Simulation summary

Q: What does GGA-PBEsol give for HfZr2N3 (Cm, monoclinic)?
A: The DOS near E_F (about ±0.4 eV) is 0.252 states/eV per atom.

Task: estimate the r²SCAN result for Fe7IrMnNi5 (P4mm).
Answer: DOS near E_F (about ±0.4 eV) 0.643 states/eV per atom, electron spin polarization in an energy window around E_F -28.54 % and maximum site-projected spin moment 3.013 μB

Task: estimate the PBE+D3(BJ) result for Nb2W2Se5Te3 (Pm, monoclinic).
Answer: DOS near E_F (about ±0.4 eV) 0.444 states/eV per atom

Q: What does DFT-LDA give for ScAuSi (P-6m2, hexagonal) (remark: doubtful)?
A: The DOS near E_F (about ±0.4 eV) is 0.219 states/eV per atom.

Task: estimate the GGA-PBE result for ζ-Mn2N (Pbcn) (+2.4% uniaxial strain along [001], other dimensions held).
Answer: DOS near E_F (about ±0.4 eV) 0.737 states/eV per atom, electron spin polarization in an energy window around E_F 2.41 %, maximum site-projected spin moment 1.953 μB, E(ε) − E(0) 5.138 meV per atom and uniaxial stress σ (positive in tension) 7.198 GPa
Experiment gives unstrained Mn2N (orthorhombic, Pbcn) an ordered moment of 1.6 μB (for Mn, 120 K).

Q: What does revTPSS give for Ta2CN (Pmmn)?
A: The DOS near E_F (about ±0.4 eV) is 0.361 states/eV per atom.

Task: estimate the PBE+D3(BJ) result for Bi-II.
Answer: DOS near E_F (about ±0.4 eV) 0.573 states/eV per atom

Q: What does optB88-vdW give for W2Mo2BP (P2_1, monoclinic) (+1.5% uniaxial strain along [100])?
A: The DOS near E_F (about ±0.4 eV) is 0.565 states/eV per atom.

Q: What does r²SCAN give for TaNbC2 (P-6, hexagonal)?
A: The DOS near E_F (about ±0.4 eV) is 0.527 states/eV per atom.

Task: estimate the GGA-PBE result for Ag2CuSn (Pm, monoclinic).
Answer: DOS near E_F (about ±0.4 eV) 0.258 states/eV per atom

Q: What does GGA-PBE give for VNbO2Se2 (Cmmm, orthorhombic)?
A: The DOS near E_F (about ±0.4 eV) is 0.578 states/eV per atom and the maximum site-projected spin moment is 1.377 μB.

Task: estimate the GGA-PBEsol result for Sr2Pt5Cd5 (P-6m2, hexagonal).
Answer: DOS near E_F (about ±0.4 eV) 0.412 states/eV per atom